According to harmonic transition-state theory on RPBE//rev-vdW-DF2, the elementary step CH2C(CH2)NH* + * → CH2C(CH2)N* + H* on NiAl(100) with Al termination has a decadic logarithm of the forward rate coefficient in s⁻¹ at 200 °C of 1.3, a decadic logarithm of the forward rate coefficient in s⁻¹ at 300 °C of 3.3, a decadic logarithm of the forward rate coefficient in s⁻¹ at 400 °C of 4.8 and a log10(k_rev/s⁻¹) at 300 °C, per site at unit coverages of -3.1.
At the harmonic transition-state theory on r2SCAN+rVV10//rev-vdW-DF2 level, acac loss from adsorbed Ir(acac)(CO)2, giving Ir(CO)2* and acac*, over Ir(111) at a precoverage of 5.0 C2H5 per nm² (1.61 nm² cell, acac: acetylacetonate) (remark: the same calculation in rev-vdW-DF2 missed its lab check on clean surfaces' barriers; DFT didn't follow the whole path; may be too fast, as any rise to the separated fragments isn't counted) shows a decadic logarithm of the forward rate coefficient in s⁻¹ at 200 °C of -20.6, a decadic logarithm of the forward rate coefficient in s⁻¹ at 300 °C of -14.9, a decadic logarithm of the forward rate coefficient in s⁻¹ at 400 °C of -11.0 and a common logarithm of the reaction probability per surface collision from the gas phase at 300 °C, layer blocking not included of -17.1.
According to harmonic transition-state theory on r2SCAN+rVV10//rev-vdW-DF2, the reaction Ru(cymene)* → Ru* + cymene* on Ru(10-15) (cymene: p-cymene) (remark: the same calculation in rev-vdW-DF2 missed its lab check on barriers; an adsorbate's ring lies on the surface, and has nearly left its metal; DFT didn't follow the whole path; an earlier saddle may be higher) has a decadic logarithm of the forward rate coefficient in s⁻¹ at 200 °C of -0.9, a decadic logarithm of the forward rate coefficient in s⁻¹ at 300 °C of 1.6 and a decadic logarithm of the forward rate coefficient in s⁻¹ at 400 °C of 3.5.
According to harmonic transition-state theory on optB88-vdW//rev-vdW-DF2, the reaction SiF3* → SiF2* + F* on Rh(100) (remark: the same calculation in rev-vdW-DF2 missed its lab check on barriers) has a decadic logarithm of the forward rate coefficient in s⁻¹ at 200 °C of 0.3, a decadic logarithm of the forward rate coefficient in s⁻¹ at 300 °C of 2.4, a decadic logarithm of the forward rate coefficient in s⁻¹ at 400 °C of 3.9 and a log10(k_rev/s⁻¹) at 300 °C, per site at unit coverages of 8.7.